First-principles data

rutile TiO₂, (001) film clamped to the lattice of MoO2, space group I-4, the ideal rutile cell's axes a ≤ b, single domain at 0 K and fixed strain
functional: r²SCAN+rVV10 with PBEsol's Born charges and ε∞
remark: this method missed its lab check; undoped rutile TiO2 comes out much too soft
effective out-of-plane k value over ±1 MV/cm: 88.6
electric-field-induced polarisation normal to the film plane at 1 MV/cm: 7.76 μC cm⁻²
electrostatic energy density stored at 1 MV/cm along the film normal: 3.85 J/cm³

NaCl-type MgO with 1 Be substituted for Mg per 16 formula units, (001) film at -2% biaxial strain, space group Cm, pseudocubic axes a ≤ b, single domain at 0 K and fixed strain
functional: GGA-PBEsol
remark: not checked against measurements; r2SCAN+rVV10 misses the rise in permittivity seen in real (Be,Mg)O films
effective out-of-plane k value over ±1 MV/cm: 12.8
polarisation response to a 1 MV/cm field normal to the film, in the less polarisable sense: 1.05 μC cm⁻²
out-of-plane W_st at 1 MV/cm (stiffer field polarity): 0.52 J/cm³

rutile TiO₂ supercell (8 formula units) containing 1 oxygen vacancy and 2 Y substituting for Ti, pseudomorphic (101) film on IrO₂, lowest-energy arrangement identified, space group P1, parent rutile axes, single-domain constant-strain response at 0 K
functional: GGA-PBEsol
remark: the same calculation in r2SCAN+rVV10 missed its lab check; the rutile cell is partly reconstructed; the cell is polar, so this may be a frozen ferroelectric's response; undoped rutile TiO2 comes out much too soft
effective out-of-plane k value over ±1 MV/cm: 50.5
polarisation response to a 1 MV/cm field normal to the film, in the less polarisable sense: 4.30 μC cm⁻²
out-of-plane W_st at 1 MV/cm (stiffer field polarity): 2.12 J/cm³

perovskite SrTiO3 with 1 Hf for Ti in 4 formula units, (111) film clamped to the lattice of SrRuO3, space group P1, pseudocubic axes a ≤ b ≤ c, single domain at 0 K and fixed strain
functional: r²SCAN+rVV10 with PBEsol's Born charges and ε∞
remark: this method missed its lab check; for one orientation of the dopants; seems to include a switch that may be irreversible; the cell is polar, so this may be a frozen ferroelectric's response; omits the quantum motion that keeps real SrTiO3 non-polar
effective out-of-plane k value over ±1 MV/cm: 147
polarisation response to a 1 MV/cm field normal to the film, in the less polarisable sense: 11.19 μC cm⁻²
out-of-plane W_st at 1 MV/cm (stiffer field polarity): 4.51 J/cm³

Zr-alloyed SrTiO₃ perovskite with 1 Zr on the Ti sublattice per 4 formula units, (001) film coherently strained to SrMoO₃, space group P1, pseudocubic axes a ≤ b, single domain, 0 K, constant strain
functional: GGA-PBEsol
remark: the same calculation in r2SCAN+rVV10 missed its lab check; for one orientation of the dopants; the cell is polar, so this may be a frozen ferroelectric's response; omits the quantum motion that keeps real SrTiO3 non-polar
effective out-of-plane k value over ±1 MV/cm: 52.0
polarisation response to a 1 MV/cm field normal to the film, in the less polarisable sense: 4.11 μC cm⁻²
out-of-plane W_st at 1 MV/cm (stiffer field polarity): 2.00 J/cm³

rutile TiO₂ supercell (8 formula units) containing 1 oxygen vacancy and 2 Al substituting for Ti, pseudomorphic (101) film on MoO₂, lowest-energy arrangement identified, space group P1, parent rutile axes, single-domain constant-strain response at 0 K
functional: LDA
remark: the same calculation in r2SCAN+rVV10 missed its lab check; the cell is polar, so this may be a frozen ferroelectric's response; undoped rutile TiO2 comes out much too soft
effective out-of-plane k value over ±1 MV/cm: 64.8
polarisation response to a 1 MV/cm field normal to the film, in the less polarisable sense: 5.57 μC cm⁻²
out-of-plane W_st at 1 MV/cm (stiffer field polarity): 2.72 J/cm³

rutile-structured TiO₂ with Ti-site Ce substitution (1 in 8 f.u.), stress-free, space group Cm, the ideal rutile cell's axes a ≤ b, single domain at 0 K and fixed strain
functional: r²SCAN+rVV10 with PBEsol's Born charges and ε∞
remark: this method missed its lab check; functionals disagree on how polar it is; the cell is polar, so this may be a frozen ferroelectric's response; its symmetry isn't settled; undoped rutile TiO2 comes out much too soft
effective dielectric constant along the c axis over a ±1 MV/cm field range: 170
induced polarization at 1 MV/cm in the stiffer direction along the c axis: 13.11 μC cm⁻²
capacitive energy density on charging to 1 MV/cm along +c or −c, whichever is dielectrically stiffer: 6.00 J/cm³
field-induced polarisation along c at 1 MV/cm, softer sense: 16.83 μC cm⁻²
stored energy density at 1 MV/cm along c (softer field polarity): 8.15 J/cm³

rutile-structured TiO₂ with Ti-site co-substitution of 1 Sc and 1 Sb per 8-f.u. supercell, lowest arrangement found, stress-free, space group C2/m, the ideal rutile cell's axes a ≤ b, single domain at 0 K and fixed strain
functional: r²SCAN+rVV10 with PBEsol's Born charges and ε∞
remark: this method missed its lab check; undoped rutile TiO2 comes out much too soft
effective dielectric constant along the c axis over a ±1 MV/cm field range: 158
field-induced polarization at 1 MV/cm along the c axis: 13.88 μC cm⁻²
c-axis energy storage density (ESD) at 1 MV/cm: 6.30 J/cm³

perovskite SrSnO3, (111) film at 0% biaxial strain, space group Pnma, pseudocubic axes a ≤ b ≤ c, single domain at 0 K and fixed strain
functional: GGA-PBEsol
remark: not checked against measurements
effective out-of-plane k value over ±1 MV/cm: 17.8
electric-field-induced polarisation normal to the film plane at 1 MV/cm: 1.48 μC cm⁻²
electrostatic energy density stored at 1 MV/cm along the film normal: 0.74 J/cm³

rutile-structured TiO₂ with Ti-site Si substitution (1 in 8 f.u.), single-domain (101) thin film with in-plane lattice fixed to that of RuO₂, P1̄ structure, axes as in undistorted rutile, 0 K, constant-strain conditions
functional: LDA
remark: the same calculation in r2SCAN+rVV10 missed its lab check; undoped rutile TiO2 comes out much too soft
effective out-of-plane k value over ±1 MV/cm: 105
electric-field-induced polarisation normal to the film plane at 1 MV/cm: 9.23 μC cm⁻²
electrostatic energy density stored at 1 MV/cm along the film normal: 4.51 J/cm³

NaCl-type SrO, stress-free, space group Fm-3m, pseudocubic axes a ≤ b ≤ c, single domain at 0 K and fixed strain
functional: r²SCAN+rVV10 with PBEsol's Born charges and ε∞
remark: not checked against measurements
effective dielectric constant along the c axis over a ±1 MV/cm field range: 16.9
field-induced polarization at 1 MV/cm along the c axis: 1.41 μC cm⁻²
c-axis energy storage density (ESD) at 1 MV/cm: 0.70 J/cm³

rutile TiO₂ supercell (8 formula units) containing 1 oxygen vacancy and 2 Al substituting for Ti, lowest arrangement found, (100) film at 0% biaxial strain, space group Cm, the ideal rutile cell's axes, single domain at 0 K and fixed strain
functional: GGA-PBEsol
remark: the same calculation in r2SCAN+rVV10 missed its lab check; undoped rutile TiO2 comes out much too soft
effective out-of-plane k value over ±1 MV/cm: 29.1
polarisation response to a 1 MV/cm field normal to the film, in the less polarisable sense: 2.44 μC cm⁻²
out-of-plane W_st at 1 MV/cm (stiffer field polarity): 1.21 J/cm³

rutile TiO₂ supercell (8 formula units) containing 1 oxygen vacancy and 2 Y substituting for Ti, lowest-energy ordering sampled, (110) thin film, biaxial misfit strain of +2%, Imm2 structure, undistorted rutile axes labeled so that a ≤ b, clamped single domain at 0 K
functional: r²SCAN+rVV10 with PBEsol's Born charges and ε∞
remark: this method missed its lab check; for one orientation of the dopants; undoped rutile TiO2 comes out much too soft
effective out-of-plane k value over ±1 MV/cm: 13.9
polarisation response to a 1 MV/cm field normal to the film, in the less polarisable sense: 1.14 μC cm⁻²
out-of-plane W_st at 1 MV/cm (stiffer field polarity): 0.58 J/cm³

perovskite SrTiO3 with 4 Ba for Sr in 8 formula units, one quasi-random cell, (001) film at -2% biaxial strain, space group P42mc, pseudocubic axes a ≤ b, single domain at 0 K and fixed strain
functional: r²SCAN+rVV10 with PBEsol's Born charges and ε∞
remark: this method missed its lab check; for one orientation of the dopants; the cell is polar, so this may be a frozen ferroelectric's response; omits the quantum motion that keeps real SrTiO3 non-polar
effective out-of-plane k value over ±1 MV/cm: 28.5
polarisation response to a 1 MV/cm field normal to the film, in the less polarisable sense: 2.34 μC cm⁻²
out-of-plane W_st at 1 MV/cm (stiffer field polarity): 1.14 J/cm³

rutile TiO₂ supercell (8 formula units) containing 1 oxygen vacancy and 2 Al substituting for Ti, pseudomorphic (101) film on IrO₂, lowest-energy arrangement identified, space group P1, parent rutile axes, single-domain constant-strain response at 0 K
functional: LDA
remark: the same calculation in r2SCAN+rVV10 missed its lab check; undoped rutile TiO2 comes out much too soft
effective out-of-plane k value over ±1 MV/cm: 59.4
polarisation response to a 1 MV/cm field normal to the film, in the less polarisable sense: 5.09 μC cm⁻²
out-of-plane W_st at 1 MV/cm (stiffer field polarity): 2.50 J/cm³

Ca-alloyed SrTiO₃ perovskite with 4 Ca on the Sr sublattice per 8 formula units, one quasi-random cell, (001) film clamped to the lattice of SrVO3, space group Pm, pseudocubic axes a ≤ b, single domain at 0 K and fixed strain
functional: r²SCAN+rVV10 with PBEsol's Born charges and ε∞
remark: this method missed its lab check; the perovskite cell's tilts and polarity may come from its cation order; for one orientation of the dopants; the field probably drives it into or near another form; the cell is polar, so this may be a frozen ferroelectric's response; omits the quantum motion that keeps real SrTiO3 non-polar
effective out-of-plane k value over ±1 MV/cm: 75.0
polarisation response to a 1 MV/cm field normal to the film, in the less polarisable sense: 4.63 μC cm⁻²
out-of-plane W_st at 1 MV/cm (stiffer field polarity): 2.20 J/cm³

a (100) superlattice of rutile TiO2 and HfO2, 3 and 3 cation planes in turn, stress-free, space group P2, the ideal rutile cell's axes, single domain at 0 K and fixed strain
functional: GGA-PBEsol
remark: the same calculation in r2SCAN+rVV10 missed its lab check; the cell is polar, so this may be a frozen ferroelectric's response; undoped rutile TiO2 comes out much too soft
dielectric constant κ normal to the layers, averaged over the field range ±1 MV/cm: 37.8
induced polarization perpendicular to the layers at E = 1 MV/cm: 3.26 μC cm⁻²
stored energy density at an out-of-plane field of 1 MV/cm: 1.62 J/cm³

rutile TiO₂ supercell (8 formula units) containing 1 oxygen vacancy and 2 Al substituting for Ti, pseudomorphic (101) film on RuO₂, lowest-energy arrangement identified, space group P1, parent rutile axes, single-domain constant-strain response at 0 K
functional: LDA
remark: the same calculation in r2SCAN+rVV10 missed its lab check; undoped rutile TiO2 comes out much too soft
effective out-of-plane k value over ±1 MV/cm: 58.6
polarisation response to a 1 MV/cm field normal to the film, in the less polarisable sense: 5.02 μC cm⁻²
out-of-plane W_st at 1 MV/cm (stiffer field polarity): 2.48 J/cm³

perovskite-type BaTiO₃, (001) film at +2% biaxial strain, space group Amm2, pseudocubic axes a ≤ b, single domain at 0 K and fixed strain
functional: GGA-PBEsol
remark: the same calculation in r2SCAN+rVV10 missed its lab check; the cell is polar, so this may be a frozen ferroelectric's response
effective out-of-plane k value over ±1 MV/cm: 113
electric-field-induced polarisation normal to the film plane at 1 MV/cm: 9.87 μC cm⁻²
electrostatic energy density stored at 1 MV/cm along the film normal: 4.45 J/cm³

perovskite-phase SrTiO₃ with 2 niobium substituted for titanium and 1 strontium vacancy for every 4 formula units, most favorable arrangement found, cell and ions relaxed, space group C2, pseudo-cubic axes with a ≤ b ≤ c, monodomain fixed-strain response at 0 K
functional: LDA
remark: the same calculation in r2SCAN+rVV10 missed its lab check; the cell is polar, so this may be a frozen ferroelectric's response; omits the quantum motion that keeps real SrTiO3 non-polar
a-axis relative permittivity between −1 and +1 MV/cm: 199
ΔP_a at E = 1 MV/cm: 17.51 μC cm⁻²
volumetric energy density on charging to 1 MV cm⁻¹ along a: 6.16 J/cm³

perovskite-type CaZrO₃, (110)-oriented film under 0% biaxial strain, space group P1̄, pseudocubic axes with a ≤ b, single domain, 0 K, constant strain
functional: LDA
remark: not checked against measurements
effective out-of-plane k value over ±1 MV/cm: 48.8
electric-field-induced polarisation normal to the film plane at 1 MV/cm: 4.23 μC cm⁻²
electrostatic energy density stored at 1 MV/cm along the film normal: 2.08 J/cm³

Ruddlesden-Popper Ba3Ti2O7, stress-free, space group Fmm2, the ideal Ruddlesden-Popper cell's axes a ≤ b, single domain at 0 K and fixed strain
functional: GGA-PBEsol
remark: the same calculation in r2SCAN+rVV10 missed its lab check; functionals disagree on how polar it is; seems to include a switch that may be irreversible; the cell is polar, so this may be a frozen ferroelectric's response
effective dielectric constant along the b axis over a ±1 MV/cm field range: 213
b-axis induced polarization at E = 1 MV/cm (stiffer bias polarity): 4.70 μC cm⁻²
energy storage density at 1 MV/cm along b, in the stiffer direction: 2.15 J/cm³
P(1 MV/cm) − P(0) along the softer sense of b: 32.81 μC cm⁻²
energy storage density at 1 MV/cm along b, in the softer direction: 3.01 J/cm³

rutile TiO2 with 1 Hf for Ti in 8 formula units, (001) film at +2% biaxial strain, space group C2, the ideal rutile cell's axes a ≤ b, single domain at 0 K and fixed strain
functional: LDA
remark: the same calculation in r2SCAN+rVV10 missed its lab check; functionals disagree on how polar it is; the cell is polar, so this may be a frozen ferroelectric's response; undoped rutile TiO2 comes out much too soft
effective out-of-plane k value over ±1 MV/cm: 197
electric-field-induced polarisation normal to the film plane at 1 MV/cm: 17.34 μC cm⁻²
electrostatic energy density stored at 1 MV/cm along the film normal: 8.37 J/cm³

perovskite-type SrTiO₃ in which lanthanum replaces 1 of the strontium atoms and aluminum replaces 1 of the titanium atoms in 4 formula units, lowest arrangement found, (111) film at 0% biaxial strain, space group P1, pseudocubic axes a ≤ b ≤ c, single domain at 0 K and fixed strain
functional: r²SCAN+rVV10 with PBEsol's Born charges and ε∞
remark: this method missed its lab check; functionals disagree on how polar it is; for one orientation of the dopants; omits the quantum motion that keeps real SrTiO3 non-polar
effective out-of-plane k value over ±1 MV/cm: 98.8
polarisation response to a 1 MV/cm field normal to the film, in the less polarisable sense: 8.00 μC cm⁻²
out-of-plane W_st at 1 MV/cm (stiffer field polarity): 3.59 J/cm³